Simulation summary

sulvanite-type copper tantalum selenide, neutral copper vacancy by r2SCAN with the RPA's correction → V_Cu formation energy (RPA-corrected) 1.41 eV